First-principles data

According to r²SCAN on HSE06 geometries, a N–N defect pair (NO–NO) in tetragonal GeO2 (charge -1, spin 1/2, about C1 symmetry, nucleus: Ge with 5 O at 1.89 to 1.90 Å and 1 N at 1.92 Å, 1.92 Å from the atom with the most spin) has a quadrupole coupling eQVzz/h of ⁷³Ge of -16.6 MHz and a net spin on the atom (in its Voronoi cell) of -0.007 electrons.